Computed values

compound & symmetry & method & result \\
\hline
Sr2CuAgN & P4/mmm & r2SCAN meta-GGA & resistivity times mean free path along worst axis 27.2 ×10⁻¹⁶ Ω m² \\
tetragonal Sc₄CO₂N & I4/mmm & r2SCAN meta-GGA & resistivity times mean free path along worst axis 19.9 ×10⁻¹⁶ Ω m² \\
tetragonal Ga₂InTi₃ & P4/mmm & r2SCAN meta-GGA & resistivity times mean free path along worst axis 41.7 ×10⁻¹⁶ Ω m² \\
hexagonal CuSc₆P₂ & P6̄2m & r2SCAN meta-GGA & resistivity times mean free path along worst axis 45.5 ×10⁻¹⁶ Ω m²; spin polarisation of current 43 % \\
tetragonal TlCd₃Ba₄ & I4/mmm & r2SCAN meta-GGA & resistivity times mean free path along worst axis 23.1 ×10⁻¹⁶ Ω m² \\
orthorhombic InAu₆Mg & Amm2 & r2SCAN meta-GGA & resistivity times mean free path along worst axis 13.1 ×10⁻¹⁶ Ω m² \\
Tl3YSn2Se6 & C2/m & r2SCAN+rVV10 & resistivity times mean free path along worst axis 50.9 ×10⁻¹⁶ Ω m² \\
Hf3GeC2 & P63/mmc & r2SCAN meta-GGA & resistivity times mean free path along worst axis 18.1 ×10⁻¹⁶ Ω m² \\
Mg3Ni2Ge3 & Cmcm & r2SCAN meta-GGA & resistivity times mean free path along worst axis 21.7 ×10⁻¹⁶ Ω m² \\
tetragonal AgRh₅Sc₂B₂ & P4/mbm & r2SCAN meta-GGA & resistivity times mean free path along worst axis 40.1 ×10⁻¹⁶ Ω m² \\
monoclinic AlGa₂Pd₈ & C2/m & r2SCAN meta-GGA & resistivity times mean free path along worst axis 15.6 ×10⁻¹⁶ Ω m² \\
orthorhombic Ni₃CoAs₂ & Ibam & r2SCAN meta-GGA & resistivity times mean free path along worst axis 30.7 ×10⁻¹⁶ Ω m² \\
La3Y & C2/m & r2SCAN meta-GGA & resistivity times mean free path along worst axis 22.5 ×10⁻¹⁶ Ω m² \\
NbCrAl & Amm2 & r2SCAN meta-GGA & resistivity times mean free path along worst axis 59.5 ×10⁻¹⁶ Ω m² \\
orthorhombic In₃RhY₂ & Pmm2 & r2SCAN meta-GGA & resistivity times mean free path along worst axis 45.1 ×10⁻¹⁶ Ω m² \\
CaAgZnGa2 & I-4m2 & r2SCAN meta-GGA & resistivity times mean free path along worst axis 11.6 ×10⁻¹⁶ Ω m² \\
Ni14CuAs & Amm2 & r2SCAN meta-GGA & resistivity times mean free path along worst axis 12.6 ×10⁻¹⁶ Ω m²; spin polarisation of current 39 % \\
trigonal SnIn₂La₃ & P3̄m1 & r2SCAN meta-GGA & resistivity times mean free path along worst axis 31.4 ×10⁻¹⁶ Ω m² \\
tetragonal AgPtSc₂ & P4/mmm & r2SCAN meta-GGA & resistivity times mean free path along worst axis 9.03 ×10⁻¹⁶ Ω m² \\
Zr5Pb3Si & P63/mcm & r2SCAN meta-GGA & resistivity times mean free path along worst axis 31.5 ×10⁻¹⁶ Ω m² \\
Sr2Au4GaSn3 & P-4m2 & r2SCAN meta-GGA & resistivity times mean free path along worst axis 21.0 ×10⁻¹⁶ Ω m² \\
monoclinic Ni₃ScSi₂ & C2/m & r2SCAN meta-GGA & resistivity times mean free path along worst axis 25.9 ×10⁻¹⁶ Ω m²; spin polarisation of current 4 % \\
Pt2B & Pnma & r2SCAN meta-GGA & resistivity times mean free path along worst axis 15.7 ×10⁻¹⁶ Ω m² \\
tetragonal Mn₅NbSc₂B₂ & P4/mbm & r2SCAN meta-GGA & resistivity times mean free path along worst axis 44.4 ×10⁻¹⁶ Ω m²; spin polarisation of current 38 % \\